Computed values

one Sr atom on free-standing monolayer 1T-TiS2 with one S vacancy in the upper face, where it lands from below
functional: r2SCAN+rVV10
remark: the spin state depends on the k-mesh
Hirshfeld magnetic moment of Sr: 0.00 Bohr magnetons
net magnetic moment (spin): 3.1 Bohr magnetons